Simulation summary

[PBEsol+DMFT] (010) intermetallic IrRhAl4 surface [C2/m], 5.4 Å thick: largest lasting moment of a d shell in the paramagnet = 0.042 μB, largest instantaneous moment of a d shell = 1.125 μB, mass enhancement of the quasiparticles = 1.022
[r2SCAN+SOC] intermetallic Au3Cd5 [C2/c], Zn_Cd center (6-fold site), on 1 of 20 sublattice sites: density of states within about 0.4 eV of the Fermi level = 0.216 states/eV per atom
[DFT (PBEsol)] MoCo4Pt [F-43m], W substituting for Mo, 1 in 4: density of states within about 0.4 eV of the Fermi level = 1.476 states/eV per atom, spin polarisation near the Fermi level = -43.44 %, net spin moment of the cell = 10.64 μB, largest spin moment on one atom = 0.754 μB
[DFT (r2SCAN)] intermetallic Ba2Rh [P-3m1], neutral C_i center, 36-atom supercell: density of states within about 0.4 eV of the Fermi level = 0.582 states/eV per atom
[DFT (PBEsol)] intermetallic La8PtAu2, (110) thin film, roughly 10 angstroms thick, using the ordered phase's crystallographic axes, outermost lanthanum atoms replaced by lutetium: work function = 3.1 eV
[DFT (PBEsol)] Pt2Te3 [C2/m], Bi substituting for Pt (next to 6 Te), 1 in 12: substitution energy = 1.9 eV
[hybrid DFT (HSE06)] potassium platinum fluoride KPtF6 [R-3m], (11-20) facet, 3.8 Å thick: calculated band gap = 0.0 eV
[r2SCAN+SOC] iron thallium sulfide Fe2TlS2 [I4/mmm], neutral H_i center, 25-atom supercell: density of states within about 0.4 eV of the Fermi level = 0.503 states/eV per atom
[PET-OMAD-S (machine-learned potential)] Ga2VPO8 [P-4]: volume = 17 Å³/atom
[DFT (r2SCAN)] manganese iron gallium carbide Mn2FeGaC [P2/m], B_C center, on 1 of 6 sublattice sites: density of states within about 0.4 eV of the Fermi level = 0.440 states/eV per atom, spin polarisation near the Fermi level = -23.13 %, net spin moment of the cell = 50.85 μB, largest spin moment on one atom = 3.157 μB
[DFT (PBEsol)] UAs [Fm-3m], (001) surface, 17.1 Å film: density of states within about 0.2 eV of the Fermi level = 2.898 states/eV per atom, spin polarisation near the Fermi level = 75.92 %, largest spin moment on one atom = 2.002 μB
[HSE06+D3] MgSn4ZnO6 [Cm], sheet, 1 layer (remark: doubtful): ionization energy = 5.6 eV
[DFT (r2SCAN)] magnesium palladium antimonide MgPd14Sb [P4/mmm], Cd_Pd center (site 1 of 5), on 1 of 28 sublattice sites: substitution energy = -1.1 eV
[DFT (PBEsol)] ordered In0.375Ga0.625P0.25As0.75 [P1], Pb_Ga center (site 1 of 5), on 1 of 10 sublattice sites (remark: doubtful): substitution energy = 1.4 eV
[DFT-LDA] ordered Mg0.75Zn0.25O [Imm2]: calculated widest gap near the Fermi level = 2.146 eV, calculated gap between filled and empty levels = 2.146 eV
[MS0] As2Ba3Hf3P4 [P-1] (remark: doubtful: it includes the strain energy of another functional's geometry): formation energy = -1.2 eV/atom
[DFT (r2SCAN)] (311) Cr surface [Im-3m], 8.9 Å thick: calculated band gap = 0.0 eV; vs experiment: bulk Cr (bcc, Im-3m): band gap = 0 eV (a metal, no gap)
[MACE-MPA-0 (machine-learned potential)] COTi2 [I41/amd]: bulk modulus = 219 GPa
[DFT-LDA] intermetallic Ca2Ir2In, (100) thin film, roughly 10 angstroms thick, using the ordered phase's crystallographic axes, outermost calcium atoms replaced by strontium: density of states within about 0.2 eV of the Fermi level = 0.509 states/eV per atom
[DFT (PBEsol)] AgAlSSe [I212121] (remark: doubtful: the cell is unstable against strain in DFT): bulk modulus = 67 GPa
[hybrid DFT (HSE06)] O3SeSr [Pnma], S_Se center, on 1 of 8 sublattice sites: calculated widest gap near the Fermi level = 5.073 eV, calculated gap between filled and empty levels = 5.073 eV
[hybrid DFT (HSE06)] lanthanum tantalum oxide LaTaO4 [I41/a]: calculated band gap = 6.3 eV
[DFT (PBEsol)] MgPd3Cu2, (10-10) film, about 7 Å thick ({211} on the underlying cubic axes), with Au for the outermost Cu: mean distance to the nearest neighbour = 2.563 Å, height between the outermost atoms = 6.363 Å, distance from a replaced site to the nearest atom of the rest of the film = 2.607 Å
[DFT (PBEsol)] intermetallic Ni3In [Pm-3m], Sc_Ni center, on 1 of 24 sublattice sites: substitution energy = -0.9 eV